Task: estimate the r²SCAN+U+rVV10 result for C4H6MnO6 [P212121].
Answer: number of 2p electrons per oxygen atom in filled states 4.8 and occupied O 2p band centre relative to the VBM -4.52 eV

Task: estimate the r²SCAN result for Na3Cr3SiS8 [R-3m].
Answer: number of 3d electrons per chromium atom in filled states 4.7, occupied Cr 3d band centre relative to the VBM -1.88 eV, number of 3p electrons per silicon atom in filled states 2.2, number of 3p electrons per sulfur atom in filled states 4.8 and occupied S 3p band centre relative to the VBM -2.59 eV

Q: What does r²SCAN+rVV10 give for Ba4PSe2Br [P2/m]?
A: The number of 4p electrons per bromine atom in filled states is 5.8 and the occupied Br 4p band centre relative to the VBM is -4.98 eV.

Q: What does r²SCAN+rVV10 give for K4Np3PuSe8 [R-3m]?
A: The number of 5f electrons per plutonium atom in filled states is 5.3, the occupied Pu 5f band centre relative to the VBM is -1.04 eV, the number of 4p electrons per selenium atom in filled states is 4.7 and the occupied Se 4p band centre relative to the VBM is -2.90 eV.

Task: estimate the r²SCAN result for PrNi2Bi2 [P4/nmm].
Answer: number of 5d electrons per praseodymium atom in filled states 2.3, E_F-referenced center of mass of the occupied Pr 5d partial DOS -2.37 eV, number of 3d electrons per nickel atom in filled states 9.0, E_F-referenced center of mass of the occupied Ni 3d partial DOS -1.69 eV, number of 6s electrons per bismuth atom in filled states 1.7 and E_F-referenced center of mass of the occupied Bi 6s partial DOS -11.63 eV

Task: estimate the r²SCAN+U result for Cu3Fe(PO4)4 [Pm].
Answer: number of 2p electrons per oxygen atom in filled states 5.0 and E_F-referenced center of mass of the occupied O 2p partial DOS -3.15 eV

Task: estimate the r²SCAN result for Sr4Ca5La [P4/mmm].
Answer: number of 5d electrons per lanthanum atom in filled states 2.7, E_F-referenced center of mass of the occupied La 5d partial DOS -0.75 eV, number of 4f electrons per lanthanum atom in filled states 0.1 and E_F-referenced center of mass of the occupied La 4f partial DOS -0.39 eV

Task: estimate the r²SCAN result for La2AuZn3Ge4 [P-4m2].
Answer: number of 3d electrons per zinc atom in filled states 9.9, E_F-referenced center of mass of the occupied Zn 3d partial DOS -8.11 eV, number of 4s electrons per germanium atom in filled states 1.6, E_F-referenced center of mass of the occupied Ge 4s partial DOS -8.95 eV, number of 4p electrons per germanium atom in filled states 3.3 and E_F-referenced center of mass of the occupied Ge 4p partial DOS -3.38 eV

Task: estimate the r²SCAN result for BaTiPt [P4/nmm].
Answer: number of 5p electrons per barium atom in filled states 6.0, E_F-referenced center of mass of the occupied Ba 5p partial DOS -14.06 eV, number of 3d electrons per titanium atom in filled states 3.0, E_F-referenced center of mass of the occupied Ti 3d partial DOS -1.93 eV, number of 5d electrons per platinum atom in filled states 9.0 and E_F-referenced center of mass of the occupied Pt 5d partial DOS -3.92 eV

Q: What does r²SCAN+rVV10 give for Fr2B2S5 [Cmcm]?
A: The number of 2p electrons per boron atom in filled states is 2.3, the number of 3p electrons per sulfur atom in filled states is 4.5 and the occupied S 3p band centre relative to the VBM is -2.74 eV.

Task: estimate the r²SCAN result for Pd9In2Bi [P4/mmm].
Answer: number of 4d electrons per palladium atom in filled states 9.4, E_F-referenced center of mass of the occupied Pd 4d partial DOS -2.49 eV, number of 5s electrons per indium atom in filled states 1.1, E_F-referenced center of mass of the occupied In 5s partial DOS -5.87 eV, number of 5p electrons per indium atom in filled states 1.9 and E_F-referenced center of mass of the occupied In 5p partial DOS -3.59 eV

Task: estimate the r²SCAN result for Li2PbGeSe4 [Cm].
Answer: number of 4p electrons per selenium atom in filled states 4.7 and occupied Se 4p band centre relative to the VBM -1.90 eV

Task: estimate the r²SCAN+rVV10 result for C28H34N8O8S2 [P-1].
Answer: number of 2p electrons per carbon atom in filled states 2.7, occupied C 2p band centre relative to the VBM -4.92 eV, number of 1s electrons per hydrogen atom in filled states 0.6, occupied H 1s band centre relative to the VBM -6.44 eV, number of 2p electrons per oxygen atom in filled states 4.7 and occupied O 2p band centre relative to the VBM -3.76 eV

Q: What does r²SCAN give for Sc4RhIr2Ga [R-3m]?
A: The number of 4s electrons per gallium atom in filled states is 1.3, the E_F-referenced center of mass of the occupied Ga 4s partial DOS is -6.97 eV, the number of 4p electrons per gallium atom in filled states is 2.6 and the E_F-referenced center of mass of the occupied Ga 4p partial DOS is -2.85 eV.

Task: estimate the r²SCAN result for BaNiGa4 [Pmma].
Answer: number of 4p electrons per gallium atom in filled states 2.2 and E_F-referenced center of mass of the occupied Ga 4p partial DOS -3.44 eV

Task: estimate the r²SCAN result for Y3In2Ga2 [C2/m].
Answer: number of 4s electrons per gallium atom in filled states 1.0, E_F-referenced center of mass of the occupied Ga 4s partial DOS -6.99 eV, number of 4p electrons per gallium atom in filled states 2.4 and E_F-referenced center of mass of the occupied Ga 4p partial DOS -2.74 eV